a free-standing (001) film of 6 cation layers cut from polar orthorhombic (Pca21) Hf0.5Zr0.5O2, polar axis c, Hf and Zr in alternate planes, with 2 H2O taken up on each face per 26 Å² cell, faces named by its polarization as cut | LDA on r²SCAN+rVV10 geometries (remark: not checked against measurements; the film left that phase as it relaxed, and what it became depends on the search) | slab energy in excess of the bulk crystal and free H2O at 0 K, divided by the total area of both surfaces: -0.598 J/m^2 | energy with respect to the bulk monoclinic (P21/c) phase and isolated H2O at 0 K: -120.7 meV per cation